amorphous indium-gallium oxide (3:1 In:Ga), O atom (bonded to 3 In and 1 Ga; 3.71 Å from the defect) at interstitial H (charge +1; as a hydroxyl; nearest metals In at 2.6 Å, Ga at 2.6 Å, Ga at 2.7 Å, In at 2.9 Å and In at 2.9 Å) | r2SCAN (remark: not checked against measurements; a learned potential made the glass; without the cell's charged background, about 0.2 eV higher per unit of positive charge; with the core hole its sign may differ) | initial-state O 1s core-level binding energy shift relative to the O average in the defect-free film 0.25 eV | initial-state contribution to the O 1s binding energy shift, referenced to the same atom with no defect present 0.04 eV
alpha-AlF3 [R-3c], interstitial Cr | HSE06 (remark: a lower state may be missing; less sure for a partly filled d or f shell; a charge may not be stable; the host's gap may be too narrow; the guest may have taken a host atom's site; this method missed its lab check) | charge-state transition level (2-/-) under the CBM 0.02 eV
wurtzite ZnO, N dopant on an O site, uncharged, spin moment 1 μB per defect, 1e20 defects per cm³ | r²SCAN + T-matrix and Boltzmann transport (remark: this method missed its lab check; leaves out scattering by the defect's spin or reorientation; the change in the bonds probably reaches beyond the atoms calculated; the longest shear waves are probably too slow) | defect contribution to the mean phonon scattering rate at 0.5 THz 0.049 ns⁻¹ | defect contribution to the mean phonon scattering rate at 1 THz 0.56 ns⁻¹
gaseous Ni(C2H4)(CO)3, name: tricarbonyl(ethylene)nickel | binary-encounter-Bethe (BEB) theory on G0W0 levels//ωB97X-D3(BJ) (remark: not checked against measurements) | σ_ion (total, electron impact, 50 eV) 16.1 Å² | σ_ion (total, electron impact, 70 eV) 17.9 Å² | σ_ion (total, electron impact, 100 eV) 18.4 Å² | σ_ion (total, electron impact, 200 eV) 16.2 Å² | σ_ion (total, electron impact, 500 eV) 10.4 Å² | σ_ion (total, electron impact, 1000 eV) 6.62 Å²
antipolar orthorhombic Pbca Hf0.5Zr0.5O2 with a gallium cation fraction of 12.5% and a compensating oxygen-vacancy concentration of 3.12% of O sites, in-plane lattice fixed to the polar phase's (111) plane at 0% biaxial strain, most stable orientation of this phase, one Hf14Zr14Ga4O62 special quasirandom structure | r2SCAN (remark: not checked against measurements) | min(apc, bpc, cpc) 5.015 angstrom | second-longest pseudocubic lattice parameter 5.068 angstrom | longest pseudocubic axis 5.242 angstrom
amorphous In-Ga-Zn-O (In:Ga:Zn = 1:4:1), O atom (bonded to 3 Ga at 1.88 to 2.00 Å), quenched structure 3, no defects | HSE06 on r²SCAN geometries (remark: such values missed their lab check; a learned potential made the glass) | ¹⁷O quadrupolar coupling constant C_Q 4.50 MHz
HfO2(-111) (monoclinic, hydroxylated, 2.3 terminal OH + 2.3 bridging OH + 2.3 H2O per nm²), Cl atom (in Cl3Si; bonded to Si) of reacted SiCl4 (split into Cl3Si (on Hf and O) and Cl (with no bond to the surface)), coverage 0.76 × 10¹⁴ cm⁻² | PBEsol ΔSCF on r²SCAN+rVV10 geometries (remark: its lab check passed, but had no case like this; other products may be lower) | Cl 2p3/2 binding energy (referenced to the vacuum level of the adsorbate-free surface, calibrated to one measured line) 203.19 eV
amorphous indium-gallium oxide (2:1 In:Ga), Ga atom (bonded to 5 O at 1.88 to 2.02 Å), quenched structure 7, no defects | r2SCAN (remark: such values missed their lab check; a learned potential made the glass) | gallium-71 quadrupolar coupling C_Q 14.7 MHz | EFG asymmetry parameter η 0.83
SiC [P63mc], Mo on Si's site at the threading edge (a-type) dislocation, 4H polytype, Burgers vector 1/3⟨11-20⟩, line along [0001], glide plane (1-100), lowest core structure found, one defect per 10.1 Å of line | r2SCAN (remark: this method missed its lab check in Si; may not be converged with the cell's size; a better reconstructed core would probably bind less) | defect–dislocation interaction energy, attraction counted as positive, Fermi energy 0.69 eV above the valence band edge 3.55 eV | defect–dislocation interaction energy, attraction counted as positive, Fermi energy 1.38 eV above the valence band edge 3.90 eV
P42/nmc tetragonal Hf0.75Zr0.25O2, Ca on 3.12% of cation sites, compensating O vacancies on 1.56% of O sites, 0 GPa, Hf23Zr8CaO63 quasirandom supercell, single configuration | r²SCAN+rVV10 | effective number of nearest neighbors of Ca 6.7 | average bond length of Ca 2.318 angstrom | effective number of nearest neighbors of Hf 6.6 | average bond length of Hf 2.137 angstrom | effective number of nearest neighbors of Zr 6.6 | average bond length of Zr 2.152 angstrom
isolated Bi adatom at the A step of stepped Ag(111) (square microfacet) | r²SCAN+rVV10 | energy at the lower step edge relative to the terrace -0.835 eV
reaction SiH3CH3* → CH3* + SiH3* on Ni-terminated δ-Ni2Si(100) (axes b < a < c) precovered with 7.6 CH3 per nm², 1.05 nm² surface supercell | optB88-vdW//rev-vdW-DF2 (remark: the same calculation in rev-vdW-DF2 missed its lab check on clean surfaces' barriers; the layer rearranges into a higher form than its reference, and a lower one may exist; the search may have missed a lower arrangement of the layer; only an estimate, as no saddle converged; it binds differently on the clean surface; the clean surface's value is doubtful) | ETS(covered) − ETS(clean), both relative to the gas phase 2.85 eV
beta-Ga2O3 [C2/m], Na on Ga's site, on the Ga site with 6 O neighbours at a mean 2.00 Å, net spin 0 μB at charge 0 and 1 μB at charge -1 | HSE06 (remark: a lower electronic state was found; one vibration describes it poorly; from an extrapolated curve; such barriers missed their lab check, and real ones can be far lower) | classical activation energy for electron capture at charge 0, from the CC diagram 0.21 eV | Eb (Marcus), electron capture, q = 0 0.02 eV
amorphous HfO2 sandwiched between W(110) electrodes with 6.2 additional O atoms/nm², O atom (bonded to 4 Hf at 2.11 to 2.32 Å; 2.5 Å from the defect's centre; 3.5 Å into the amorphous HfO2 from the electrode's outer plane) at H on O's site (1.3 Å outside the electrode's outer plane) in a stack | PBEsol ΔSCF on r²SCAN geometries (remark: atoms' shifts narrowly missed their lab check; one small model of the interface; the stack has a lower, rebuilt form; the shift's zero is unsure by a few tenths of an eV) | EB(O 1s) − ⟨EB⟩(O 1s in defect-free amorphous HfO2, 3–5.5 Å from the metal) 0.08 eV | initial-state O 1s binding-energy shift with respect to the mean peak position 3–5.5 Å from the metal in amorphous HfO2 without the defect 0.18 eV | final-state (screening) contribution to the O 1s binding-energy shift with respect to the mean peak position 3–5.5 Å from the metal in amorphous HfO2 without the defect -0.10 eV
cubic BN (F-43m) with Be on 3.12% of the B sites (2.7×10²¹ cm⁻³), periodic array of neutral dopants, at the undoped r2SCAN lattice, no spin-orbit coupling | LAK on r²SCAN geometries (remark: the same calculation in HSE06 missed its lab check) | computed bandgap shift upon doping, measured between the host-like band edges -0.034 eV
gaseous HfF4(NHMe2), name: (dimethylamine)tetrafluorohafnium | binary-encounter-Bethe (BEB) theory on G0W0 levels//ωB97X-D3(BJ) (remark: not checked against measurements) | σ_ion (total, electron impact, 12 eV) 0.0168 Å² | σ_ion (total, electron impact, 15 eV) 0.410 Å² | σ_ion (total, electron impact, 20 eV) 3.37 Å² | σ_ion (total, electron impact, 30 eV) 8.49 Å² | σ_ion (total, electron impact, 50 eV) 13.7 Å² | σ_ion (total, electron impact, 70 eV) 15.6 Å²
monoclinic ZrO2, vanadium dopant on a Zr site, M_tot = 1 μ_B at q = +2, M_tot = 0 μ_B at q = +1 | HSE06 (remark: the same atoms are lower as another defect; the host also self-traps holes; from an extrapolated curve; such barriers missed their lab check, and real ones can be far lower) | Marcus barrier for valence-band hole capture by the +1 charge state 0.12 eV
[Co(C6H8N3O2)(H2O)3]+ in aqueous media, octahedral, quartet, ligand bound by 1 amine N, 1 carboxyl O and 1 ring N, protonated at ring N; ligand, in any protonation state: L-histidinate | B3LYP-D4/C-PCM with no outer waters | r(O–H) for the most positive H 0.971 angstrom | ZPE correction 590.2 kJ/mol | coordination number of cobalt 6
hydroxyl-covered hexagonal La2O3(0001) bearing 10.0 OH groups per square nanometer, O atom (bonded to H and C, and to La of the surface; donating an H bond to O) of intact adsorbed hexafluoroacetylacetone (enol), coverage 0.83 × 10¹⁴ cm⁻² | HSE06 ΔSCF on r²SCAN+rVV10 geometries (remark: its lab check passed, but had no case like this; one of several forms of this termination; the surface is metastable, as it has a lower form; a bond of the surface opens; a little less sure, as it converged slowly) | O 1s binding energy (referenced to the vacuum level of the adsorbate-free surface, calibrated to one measured line) 536.24 eV
Be on Ta's site in amorphous Ir45Ta55, mean over sites | RPBE on r²SCAN geometries (remark: not checked against measurements; a learned potential made the glass; only 2 sites gave a value) | E_f of the substitutional defect relative to bulk Be and bulk Ta 0.08 eV
S diffusion along the coincidence interface of Ru(0001) with N-terminated TiN(111), matched at 16:13 surface cells, rotated by 13.9°, TiN strained by 0.3% and 0.3% | r2SCAN (remark: this method missed its lab check; an idealized interface) | S_Ru–V_Ru pair migration barrier along [2-1-10] 1.83 eV | S_Ru–V_Ru pair migration barrier along [01-10] 1.83 eV
ZrHfO4 [Pc], Al dopant on a Hf site complexed with interstitial H, polar orthorhombic phase, Hf and Zr in alternate (001) planes, charge -1, spin 1/2, about C1 symmetry, nucleus: Zr with 7 O at 2.07 to 2.25 Å, 3.54 Å from the atom with the most spin | HSE06 (remark: not checked against measurements; this charge is never the stable one) | CQ(⁹¹Zr) -25.5 MHz | EFG asymmetry parameter η 0.34
RhSi [Pnma], diffusion of interstitial Cl, Cl on the Si site with that atom kicked out in the ground state, along the fastest diffusion direction, [010], at 1 bar Cl2, assuming a dilute solution and no compound formation | r²SCAN+rVV10 + harmonic transition-state theory on rescaled r²SCAN geometries and vibrations (remark: not checked against measurements; the small cell strains the saddle, raising its energy; one hop wasn't confirmed by a DFT saddle, so a barrier may be higher) | common logarithm of the permeability coefficient in atoms per metre per second at 100 °C -65.3 | common logarithm of the permeability coefficient in atoms per metre per second at 400 °C -28.3 | common logarithm of the permeability coefficient in atoms per metre per second at 800 °C -11.1
a-HfO2/a-InGaZnO4 stack, added O atom (bonded to 3 Hf at 2.03 to 2.28 Å; 5.7 Å into the amorphous HfO2 from the interface) at interstitial O (charge -2; 5.8 Å into the amorphous HfO2 from the interface) in a stack | HSE06 ΔSCF (remark: atoms' shifts narrowly missed their lab check; one small model of the interface; includes a wider rearrangement of the stack; atoms move off their sites) | O 1s binding energy shift relative to the average inside the defect-free amorphous HfO2 -0.50 eV
the reaction SiH2I2* → SiHI2* + H* on Si-terminated IrSi(011) (axes b < a < c) precovered with 19.1 Ir per nm², 1.57 nm² cell | r²SCAN+rVV10//rev-vdW-DF2 (remark: the same calculation in rev-vdW-DF2 missed its lab check on clean surfaces' barriers; the saddle has no imaginary mode on a rigid slab; the surface itself rearranges) | TS energy vs. gas-phase reactant -1.55 eV
a-In2O3, H atom (neighbours In at 1.83 Å (which has 4 O), In at 2.13 Å (5 O), In at 2.39 Å (4 O); nearest O at 2.76 and 2.79 Å) at an O vacancy holding one H (charge +1; as H on metal; the missing O was bonded to 4 In; nearest metals In at 2.0 Å, In at 2.3 Å, In at 2.4 Å, In at 2.8 Å and In at 4.0 Å) | LAK on r²SCAN geometries (remark: such values missed their lab check, which had only other elements; a learned potential made the glass) | NQCC C_Q for ²H 0.042 MHz | EFG asymmetry parameter η 0.51
C_O accompanied by added H near the interface of an a-SiO2 layer on a-InGaZnO4 (model #2), 3.7 angstroms inside the InGaZnO4 (amorphous) from interface 1 | r2SCAN (remark: one site in one model; the passivant doesn't stay bonded at the defect; its depth differs with its charge; this method missed its lab check) | d(O-H), q = +7 0.977 angstrom | ν̃_harm(O-H), charge state +7 3502 cm^-1 | anharmonic O-H stretch wavenumber, charge state +7 3256 cm^-1 | harmonic O-D bond-stretching wavenumber, charge state q = +7 2550 cm^-1 | O-D stretch frequency including anharmonicity, defect charge +7 2419 cm^-1
amorphous indium-zinc oxide (2:1 In:Zn), Zn atom (bonded to 4 O; 3.85 Å from the defect) at an O vacancy (charge 0; the missing O was bonded to 4 In; nearest metals In at 1.7 Å, In at 2.4 Å, In at 2.5 Å, In at 2.8 Å and Zn at 3.7 Å) | r2SCAN (remark: such values missed their lab check; a learned potential made the glass; includes a lasting rearrangement of the glass) | C_Q (e²qQ/h) of ⁶⁷Zn -14.1 MHz | EFG asymmetry parameter η 0.60
MoF5 adsorbed on a silicon-terminated Mo3Si(110) slab precovered with 7.4 chlorine atoms per nm², 1.35 nm² surface supercell | r²SCAN+rVV10//rev-vdW-DF2 (remark: the same calculation in rev-vdW-DF2 missed its lab check on clean surfaces; the layer rearranges into a higher form than its reference, and a lower one may exist; it may split as it lands) | binding energy to the surface (negative if bound) -1.55 eV
the reactant complex of the gas-phase oxidative addition CuCp + SiH2Cl2 → CuH(SiHCl2)Cp, singlet | PW6B95-D3(BJ)//ωB97X-D3(BJ) (remark: not checked against measurements) | ΔH(298 K) relative to separated reactants -77.9 kJ/mol
rock salt GaN with Zn on 37.5% of the cation sites and Mo on 12.5% of the cation sites, stress-free, one quasi-random Ga24Zn18Mo6N48 cell | LDA (remark: not checked against measurements) | unit-cell parameter a 4.270 angstrom
Si2CN4 [Aea2], Ru dopant on a C site | HSE06 (remark: less sure for a partly filled d or f shell; the carriers may be the host's own; a charge may not be stable; the host's gap may be too narrow) | charge-state transition level (2-/-) referenced to the VBM 4.18 eV | charge-state transition level (2-/-) under the CBM 1.61 eV | charge-state transition level (4-/2-) referenced to the VBM 5.30 eV | charge-state transition level (4-/2-) under the CBM 0.48 eV